Computed values

[DFT-r2SCAN] Sn3Ge5 [Cm], neutral Ge vacancy (site 4 of 5), 32-atom cell: average DOS within approximately ±0.4 eV of the Fermi level = 0.186 states/eV per atom
[TM] Rh16PbGe11Si4 [Cm]: average DOS within approximately ±0.4 eV of the Fermi level = 0.441 states/eV per atom